DFT results

SiH3(NiPr2) on O-terminated TiN(111), with 1 ML O in the next-layer N sites and 1/3 of the O atoms capped by H, coverage 1.08 × 10¹⁴ cm⁻², molecular state
functional: r2SCAN+rVV10
remark: an idealized termination
d_min(H···N) for O-H···N hydrogen bonds donated by the surface: 1.70 Å
largest Si-N bond length change, adsorbed minus free molecule: 0.047 Å
largest C-N bond length change, adsorbed minus free molecule: 0.038 Å
largest Si-H bond length change, adsorbed minus free molecule: -0.019 Å

HNEt2 adsorbed on amorphous SiO2 with 4.1 OH per nm², coverage 0.69 × 10¹⁴ cm⁻², molecular state
functional: r2SCAN+rVV10
remark: one small patch, and a learned potential made the glass; the surface is metastable, as it has a lower form; at best metastable, as a reacted form is lower in r2SCAN+rVV10
d_min(H···N) for O-H···N hydrogen bonds donated by the surface: 1.52 Å
largest C-N bond length change, adsorbed minus free molecule: 0.023 Å
largest C-H bond length change, adsorbed minus free molecule: -0.014 Å

EtSH adsorbed on β-Si3N4(0001) with 6.0 OH and 6.0 NH per nm², coverage 0.67 × 10¹⁴ cm⁻², molecular state
functional: r2SCAN+rVV10
remark: the surface is metastable, as it has a lower form
d_min(H···S) for O-H···S hydrogen bonds donated by the surface: 2.40 Å

SO2 on Si(100)(2×1) with a single OH and a single H on each dimer, the OH groups aligned on one side of the row, coverage 0.85 × 10¹⁴ cm⁻², molecular state
functional: r2SCAN+rVV10
remark: at best metastable, as a reacted form is lower in r2SCAN+rVV10
d_min(H···O) for O-H···O hydrogen bonds donated by the surface: 1.90 Å
largest S-O bond length change, adsorbed minus free molecule: 0.013 Å

CCl4 adsorbed on hydroxylated α-Al2O3(0001), with 15.3 bridging OH per nm², coverage 0.73 per nm², intact
functional: r2SCAN+rVV10
d_min(H···Cl) for O-H···Cl hydrogen bonds donated by the surface: 2.56 Å
largest C-Cl bond length change, adsorbed minus free molecule: 0.010 Å